Simulation summary

[r2SCAN] Ru-Al compound RuAl3 (space group P42/mnm, no. 136): density = 4.38 g/cm³, energy above competing phases = 79 meV/atom, cohesive energy = 4.79 eV/atom